At the DFT (PBEsol) level, the band of the Ge-O stretch of OH bonded to Ge (one mode per cell) at the reacting site after the step H2O(g) → OH* + H* (at the two atoms of one dimer (bare Ge and bare Ge)) on Si(001)-2×1 with adsorbed H on all spectator sites (in-plane cell area of 2.4 nm²) (remark: not checked against measurements; the product may have lower forms; rough, from few k-points) shows an IIR per cell (in-plane, x + y) of 35 km/mol.
According to DFT (PBEsol), the band of the O-H stretch of weakly hydrogen-bonded OH bonded to Si (one mode per cell) at the reacting site before the step O-H* + SiH3(NiPr2) → O-SiH3* + HNiPr2 on OH-terminated α-cristobalite SiO2(101) with 4.9 single Si-OH groups per nm² (in-plane cell area of 1.6 nm²) (remark: not checked against measurements; rough, from few k-points) has an IIR per cell (in-plane, x + y) of 540 km/mol.